Simulation summary

| Compound | Symmetry | Case | Functional | Result |
|---|---|---|---|---|
| GeSe$_{2}$ | P$\bar{3}$m1, no. 164 | - | DFT (LDA) | mean density of states in a window of roughly ±0.2 eV centred on E$_{F}$ 0.334 states/eV per atom; mean magnitude of the group velocity on the Fermi surface 3.465 10⁵ m/s |
| Au3AgIn | P3m1 | -1% biaxial strain in the (0001) plane | LAK | mean density of states in a window of roughly ±0.2 eV centred on E$_{F}$ 0.298 states/eV per atom |